{"formula": "potassium cadmium zinc fluoride K₃Cd₂ZnF₉", "sg": "P3̄m1", "xc": "r2SCAN meta-GGA", "electrons per atom (filled shells, K 3p)": 6.0, "band centre from the valence band top (filled shells, K 3p) [eV]": -11.30, "electrons per atom (filled shells, Cd 4d)": 9.9, "band centre from the valence band top (filled shells, Cd 4d) [eV]": -5.46, "electrons per atom (filled shells, Zn 3d)": 10, "band centre from the valence band top (filled shells, Zn 3d) [eV]": -2.98}
{"formula": "As1 C2 Hf4 Si1", "sg": "P6̄m2", "xc": "r2SCAN meta-GGA", "reflectance (450 nm) [%]": 48, "reflectance (550 nm) [%]": 48, "reflectance (633 nm) [%]": 53, "reflectance (650 nm) [%]": 54}
{"formula": "rubidium scandium chromium sulfide Rb₃ScCr₂S₆", "sg": "C2/m", "xc": "HSE06 hybrid DFT", "calculated band gap [eV]": 2.6}
{"formula": "delafossite CuInO₂", "sg": "R3̄m", "xc": "r2SCAN meta-GGA", "distance to the next valence band [eV]": 0.31}
{"formula": "intermetallic CuAu₂ZnGa", "sg": "P2₁/m", "xc": "r2SCAN meta-GGA", "formation energy [eV/atom]": -0.1}
{"formula": "Rb2KPbF8", "sg": "P2/m", "xc": "HSE06 hybrid DFT", "sizes of the largest moments within atomic spheres (F) [μB]": 0.48}
{"formula": "barium gold aluminum silicide BaAuAl₂Si", "sg": "I4mm", "xc": "r2SCAN meta-GGA", "interband ε2 (3 eV)": 17, "interband ε2 (5 eV)": 6.6}
{"formula": "intermetallic SrCaPdZn", "sg": "R3m", "xc": "r2SCAN+rVV10", "unscreened plasma energy of free electrons [eV]": 4.34, "least unscreened plasma energy over polarisations [eV]": 4.07, "lowest plasmon [eV]": 6.76, "plasmonic quality −ε1/ε2 at 633 nm": 1.6, "sunlight absorbed by an opaque piece [%]": 32, "daylight through a 10 nm film [%]": 55}